First-principles data

At the GGA-PBEsol level, monoclinic GaNa4Cl5 (C2/m) (ε_biax = +1% in the (001) plane) (remark: doubtful) shows an electron effective mass m* of 0.85 m0.

At the GGA-PBEsol level, monoclinic Cd3MgSeTe3 (Cm) shows an electron effective mass m* of 0.09 m0.